First-principles data

P6_3/mmc PdTe(0001) deposited on P2_1/m V2O5(001)
functional: r²SCAN+rVV10
shortest nearest-neighbor distance across the interface: 2.87 Å

Si(001)/NiSi(001) heterointerface with Te atoms occupying Si sites, 1.12 × 10¹⁴ atoms per square centimeter
functional: DFT-r2SCAN
remark: a nearly equal site gives another shift; the contact is strongly strained; an idealized interface; this method failed its lab check
energy for Si-site substitution in the NiSi interior with respect to the main interfacial site: 2.26 eV

P-3m1 TiSe2(0001) deposited on R-3m LaSb5O12(10-11)
functional: r²SCAN+rVV10
shortest nearest-neighbor distance across the interface: 1.74 Å
interfacial dipole energy: -1.37 eV

P4/mmm FePt(001) deposited on Fd-3m ZnCr2O4(100)
functional: r²SCAN+rVV10
shortest nearest-neighbor distance across the interface: 1.89 Å
interfacial dipole energy: -0.93 eV

GeS on MgPSe3
functional: r²SCAN+rVV10 with HSE06 band edges
remark: this method failed a lab check: barrier for holes
barrier height for holes going from the bottom layer to the top layer: -1.115 eV

crystalline MoTiN2–HfO2 interface, with 2 O/nm² at the interface
functional: DFT-r2SCAN
remark: a learned potential made the glass; this method failed its lab check
effective metal work function: 4.617 eV

VTe2/single-layer WSi2N4 junction
functional: r²SCAN+rVV10 with HSE06 band edges
remark: this method failed a lab check: a barrier's change between two contacts, against spectra
electron Schottky barrier: 1.696 eV
hole Schottky barrier: 0.998 eV

crystalline MoWN2–ZrO2 interface, with 4.5 O/nm² at the interface
functional: DFT-r2SCAN
remark: a learned potential made the glass; this method failed its lab check
effective metal work function: 4.686 eV

Fm-3m NdTe(100) deposited on Ia-3 Sc2O3(100)
functional: r²SCAN+rVV10
shortest nearest-neighbor distance across the interface: 2.22 Å
interfacial dipole energy: 0.07 eV

La2Ni3/4H-SiC(0001) Schottky contact
functional: r²SCAN with HSE06 band edges
remark: this method failed its lab check
electron Schottky barrier: 1.19 eV
hole Schottky barrier: 1.95 eV

Fm-3m Ir(110) deposited on Pnma NdRhO3(100)
functional: r²SCAN+rVV10
remark: this method failed a lab check: work of separation
interface separation energy: 3.14 J/m²

Sb(0001) in contact with CaSnO3(001)
functional: r²SCAN+rVV10
interface distance d_int: 2.09 Å

P-6m2 WC(10-10) deposited on Pnma Sb2Se3(100)
functional: r²SCAN+rVV10
shortest nearest-neighbor distance across the interface: 2.00 Å
interfacial dipole energy: 0.47 eV

NbN(100)/single-layer MoS2 junction
functional: r²SCAN+rVV10
work of adhesion W_adh for rigid separation: 1.259 J/m²
vertical distance between the monolayer and the surface: 2.758 Å
WF of the contact: 3.217 eV
vacuum level change (sheet-covered minus bare surface): 1.258 eV

P6_422 TaSi2(0001) deposited on R-3m Sb(0001)
functional: r²SCAN+rVV10
interface separation energy: 1.57 J/m²
shortest nearest-neighbor distance across the interface: 2.58 Å
contact potential difference Φ(film) − Φ(substrate): 0.15 eV

Fm-3m TaC(100) deposited on P-3m1 Mg3Nb6O11(01-12)
functional: r²SCAN+rVV10
shortest nearest-neighbor distance across the interface: 2.04 Å
interfacial dipole energy: 0.52 eV

Im-3m Nb(100) on Pm-3m Cu3Au(100)
functional: r²SCAN+rVV10
interface separation energy: 3.56 J/m²
shortest nearest-neighbor distance across the interface: 2.55 Å
contact potential difference Φ(film) − Φ(substrate): -0.96 eV

I-42d CuInSe2(110) deposited on F-43m InP(110)
functional: r²SCAN+rVV10 with HSE06 band edges
remark: this method missed its lab check
barrier height for electrons going from the substrate to the film: -0.41 eV

F-43m ZnTe(110) on F-43m LiZnN(110)
functional: r²SCAN+rVV10
interface separation energy: 0.78 J/m²
shortest nearest-neighbor distance across the interface: 1.97 Å
interfacial dipole energy: 1.57 eV

Ge0.875Sn0.125/Si0.3125Ge0.5625Sn0.125 on Ge0.875Sn0.125(001)
functional: HSE06+SOC
barrier height for electrons going from the first layer to the second layer: 0.191 eV
barrier height for holes going from the first layer to the second layer: 0.178 eV
calculated Eg(first layer): 0.268 eV
calculated Eg(second layer): 0.637 eV

largely disordered NiTi–HfSiO4 interface
functional: DFT-r2SCAN
remark: a learned potential made the glass
vacuum work function of the electrode cleaved from the insulator: 3.447 eV
work of adhesion Wad for rigid separation: 2.820 J/m²

crystalline TiC on amorphous Al2O3 with 4.5 O/nm² between them
functional: r²SCAN with HSE06 band edges
remark: a learned potential made the glass; doubtful
hole Schottky barrier: 4.674 eV

I4/mcm Mo2B(001) deposited on Im-3m Mo(110)
functional: r²SCAN+rVV10
interface separation energy: 5.96 J/m²
shortest nearest-neighbor distance across the interface: 2.21 Å
contact potential difference Φ(film) − Φ(substrate): 0.33 eV

S-for-N substitution at the Pt/GaN interface, Pt(001) on GaN(0001), 1.42 × 10¹⁴ atoms per square centimeter
functional: DFT-r2SCAN
remark: a lone dopant may differ; an idealized interface; this method failed its lab check on Si and Ge
energy for N-site substitution in the GaN interior with respect to the main interfacial site: 1.94 eV
E(N site, 6th atomic layer of GaN) − E(main interface site): 1.33 eV
energy on the N site in the fourth atomic layer of GaN relative to the main interface site: 0.89 eV
energy for N-site substitution in the second GaN atomic layer with respect to the main interfacial site: 0.00 eV